When the (11-20) surface of CdHg2S3 (P3m1) (6.2 Å film) is calculated with DFT-LDA, the conduction band minimum below the vacuum level is 4.65 eV.

We ran r2SCAN meta-GGA on a (0 0 1) slab of cubic RbBH4 (F-43m, No. 216) (13.9 Å film) and found that its conduction band minimum below the vacuum level is 0.48 eV.

When a (0 1 0) slab of SnGe2SeTe2 (Cm, No. 8) (4.2 Å film) is calculated with DFT-LDA, the conduction band minimum below the vacuum level is 4.04 eV.

We ran PBE+D3(BJ) on a sheet of Sb2SSeI2 (Pmc21) (2 layers) and found that its conduction band minimum below the vacuum level is 4.58 eV.

When the (100) surface of TiBrCl (P4/nmm) (11.5 Å film) is calculated with DFT (PBE), the conduction band minimum below the vacuum level is 3.88 eV.

We ran DFT-LDA on a 2D sheet of Sb3GaSe4Te2 (remark: doubtful) and found that its conduction band minimum below the vacuum level is 4.68 eV.

We ran r2SCAN meta-GGA on a (0 1 0) slab of TaVO5 (P21/m, No. 11) (5.6 Å film) and found that its conduction band minimum below the vacuum level is 4.80 eV.

When a 2D sheet of 2H-PbI2 (1 layer) is calculated with DFT-LDA, the conduction band minimum below the vacuum level is 4.14 eV.